Simulation summary

| formula | symmetry | functional | lowest zone-center optical phonon frequency (negative if imaginary) [cm⁻¹] |
|---|---|---|---|
| AlMn2Zn | P4/mmm, #123 | MACE-MPA-0 (machine-learned potential) | 156.2 |
| CNNbTi | C2/m, #12 | PET-MAD-S 1.6 (machine-learned potential) | 165.9 |
| Ag2KSbTe4 | I-42m, #121 | GGA-PBEsol | -31.30 |
| Al6Co | Immm, #71 | PET-OMat-S (machine-learned potential) | 83.52 |
| CHf3N2 | I4/mmm, #139 | PET-OMAD-S (machine-learned potential) | 125.6 |
| CuLiNbZr | Pmm2, #25 | MACE-MPA-0 (machine-learned potential) | 37.55 |
| PdSSe | Pca21, #29 | PET-OMAD-S (machine-learned potential) | 28.10 |
| ordered Ga0.8Al0.2As | I-4, #82 | PET-OMat-S+D3(BJ) (machine-learned potential) | 84.05 |
| ScVSi2 | Pmc21 | PET-OMat-S (machine-learned potential) | 140.5 |
| GeSb2Se4 | R-3m, #166 | GGA-PBEsol | 40.95 |
| Al2Co | I4/mmm, #139 | r²SCAN | 241.6 |
| Fe5PtNi4 | Pmmm | GGA-PBE | 48.72 |